[harmonic transition-state theory on rev-vdW-DF2] surface reaction Cp_ad → cyclo[CCHCHCHCH]_ad + H_ad on HfN(100) terminated by Hf and N (remark: this method missed its lab check on barriers; the program warned about an electronic state): log10(k_1/s⁻¹), forward step, T = 200 °C = -3.6, log10(k_1/s⁻¹), forward step, T = 300 °C = -0.8, log10(k_1/s⁻¹), forward step, T = 400 °C = 1.1, log10(k_rev/s⁻¹) at 300 °C, per site at unit coverages = 1.6
[a collision-limit estimate on ωB97M-V//PBE0-D3(BJ)] gas-phase reaction Ru(CO)4(NCMe) → Ru(CO)4 + MeCN, NCMe: acetonitrile (remark: not checked against measurements): log10 of an upper bound on the high-pressure rate constant in s⁻¹ at 200 °C = 9.2, log10 of an upper bound on the high-pressure rate constant in s⁻¹ at 300 °C = 10.7, log10 of an upper bound on the high-pressure rate constant in s⁻¹ at 400 °C = 11.8
[r²SCAN-D4//ωB97X-D3(BJ)] gaseous BCl2(NCO), name: dichloro(isocyanato)borane (remark: not checked against measurements): vertical ionisation energy (VIE) = 10.88 eV, adiabatic ionization energy = 10.94 eV, AEA = 0.69 eV, first VDE of the corresponding monoanion = 1.79 eV
[HSE06 on r²SCAN geometries] a-InZnO (In:Zn = 1:3), O atom (of a hydroxyl; neighbours Zn at 2.00 Å (which has 3 O), Zn at 2.02 Å (5 O), In at 2.16 Å (6 O); H at 1.010 Å; 1.01 Å from the defect) at interstitial H (charge -1; as a hydroxyl; nearest metals Zn at 2.3 Å, Zn at 2.4 Å, In at 2.7 Å, Zn at 2.7 Å and Zn at 2.8 Å) (remark: such values missed their lab check; a learned potential made the glass; it may ionize in a larger cell; metals trap two of the electrons, and in HSE06 such forms are almost never as stable as charge +1): oxygen-17 quadrupolar coupling C_Q = -3.79 MHz, η (EFG) = 0.61